Simulation summary

free-standing (101) slab of polar orthorhombic (Pca21) HfO2 with 8 cation layers, polar axis c, at -1.5% biaxial strain, bare, faces named by its polarization as cut / HSE06 on r2SCAN+rVV10 geometries (remark: not checked against measurements; the film left that phase as it relaxed, and what it became depends on the search) / slab excess energy over the equally strained bulk, divided by the combined area of both faces 1.778 J/m² / relative energy (unstrained monoclinic P21/c bulk taken as zero) 584.8 meV per cation / E_vac(P+ face) − E_vac(P− face) 0.00 eV
free-standing (101) slab of polar orthorhombic (Pca21) Hf0.5Zr0.5O2 with 8 cation layers, polar axis c, Hf and Zr in alternate planes, with 1 × (O replaced by 2 F) on each face per 37 Å² cell / r2SCAN on r2SCAN+rVV10 geometries (remark: not checked against measurements; includes the effect of the field from its faces' net charge; it may have no barrier to the lower form; only metastable) / slab excess energy over the bulk crystal and isolated HF and H2O at 0 K, divided by the combined area of both faces 0.518 J/m² / relative energy (references: monoclinic P21/c bulk, free HF and free H2O, 0 K) 203.3 meV per cation / E(products) − E(reactants) per O replaced by 2 F when the clean slab reacts with HF and liberates H2O -3.292 eV